Computed values

formula, symmetry, case, theory, remark, surface energy σ [J m⁻²]
Nb3Sb, Pm-3n, (310) surface, DFT (r2SCAN), -, 2.2
(100) half-Heusler AsHfIr surface, -, -, DFT (r2SCAN), -, 2.0
Pt8GaAs, P4/m, (123) surface, r2SCAN+rVV10, perhaps lowered by a distortion, 1.4
(132) orthorhombic IrOY3 surface, "Cmcm, #63", -, DFT (r2SCAN), -, 1.1
IrB2, Pmmn, (110) surface, DFT (r2SCAN), -, 1.0
(11-20) rhombohedral Ca2ClF2KN2Sr2 surface, "R3m, #160", -, DFT (r2SCAN), -, 0.8
Cu2HgAl2Te5, C222, (310) surface, r2SCAN+rVV10, -, 0.5
(001) monoclinic Ga2InTe3 surface, "C2/m, #12", -, r2SCAN+rVV10, -, 0.1
Lu5Ir4Ge10, P4/mbm, (210) surface, DFT (r2SCAN), -, 1.4
YZr3N4, P63mc, (10-13) surface, DFT (r2SCAN), -, 2.0
(10-17) rhombohedral ordered ScSe0.5S0.5 surface, "R-3m, #166", -, DFT (LDA), -, 1.0
Na2Dy2Cu4Sc2S9, C2/m, (101) surface, DFT (r2SCAN), -, 0.6
La3Tm2Ru2, C2/c, "(100) surface, another cut", DFT (r2SCAN), -, 0.8
(20-3) monoclinic Cu2Pr4Te3 surface, "C2/m, #12", -, DFT (r2SCAN), -, 0.6
(011) triclinic Ge3O24Se8Sn surface, "P-1, #2", -, r2SCAN+rVV10, -, 0.6
(10-11) hexagonal AcGe2 surface, "P6/mmm, #191", -, r2SCAN+rVV10, -, 0.7
(110) tetragonal Ga5V2 surface, "P4/mbm, #127", -, r2SCAN+rVV10, -, 1.8
(01-12) rhombohedral Ni2ScZr2 surface, "R-3, #148", spin polarization neglected, DFT (r2SCAN), -, 1.7
(010) monoclinic Cs8N22O2 surface, "Pc, #7", -, DFT (r2SCAN), -, 1.0
(001) tetragonal GeRuSm surface, "I4/mmm, #139", -, DFT (r2SCAN), -, 0.5
(103) orthorhombic CuGa3Nd2 surface, "Imm2, #44", -, DFT (r2SCAN), -, 1.2
Pt5Ga3, Cmmm, (110) surface, DFT (r2SCAN), -, 1.2
(310) orthorhombic silicon disulfide surface, "Ibam, #72", -, r2SCAN+rVV10, -, 0.1
ScCuSb, P3m1, (01-13) surface, DFT (r2SCAN), -, 0.9